Simulation summary

HSE06 fit to orders gives orthorhombic Ca2RuSbO7 (Imma) (transition: Néel) a molecular-field Néel point (HSE06 fit to ordered spin states) of 59 K, a θ_CW (HSE06, fit to magnetic configurations) of -79 K, a magnon bandwidth from HSE06 energy mapping of 11 meV and a HSE06 magnon velocity v_m by the energy-mapping method of 7.7 km s⁻¹.

HSE06 fit to orders gives W2O5 (C2/c) (transition: Néel) a molecular-field Néel point (HSE06 fit to ordered spin states) of 322 K, a θ_CW (HSE06, fit to magnetic configurations) of -105 K, a magnon bandwidth from HSE06 energy mapping of 215 meV and a HSE06 magnon velocity v_m by the energy-mapping method of 63.9 km s⁻¹.

HSE06 fit to orders gives ZrVO3 (R3c) (transition: Néel) a molecular-field Néel point (HSE06 fit to ordered spin states) of 170 K, a θ_CW (HSE06, fit to magnetic configurations) of -220 K, a magnon bandwidth from HSE06 energy mapping of 30 meV and a HSE06 magnon velocity v_m by the energy-mapping method of 10.8 km s⁻¹.

HSE06 fit to orders predicts that cubic V2SiO4 (Fd-3m) (transition: Néel) has a molecular-field Néel point (HSE06 fit to ordered spin states) of 678 K and a θ_CW (HSE06, fit to magnetic configurations) of -2095 K.

HSE06 fit to orders gives orthorhombic HgMnS2 (Pna21) (transition: Néel) a molecular-field Néel point (HSE06 fit to ordered spin states) of 294 K, a θ_CW (HSE06, fit to magnetic configurations) of -322 K, a magnon bandwidth from HSE06 energy mapping of 31 meV and a HSE06 magnon velocity v_m by the energy-mapping method of 12.7 km s⁻¹.

HSE06 fit to orders predicts that tetragonal TiTcO4 (I41md) (transition: Néel) has a molecular-field Néel point (HSE06 fit to ordered spin states) of 235 K, a θ_CW (HSE06, fit to magnetic configurations) of -409 K, a magnon bandwidth from HSE06 energy mapping of 44 meV and a HSE06 magnon velocity v_m by the energy-mapping method of 10.3 km s⁻¹.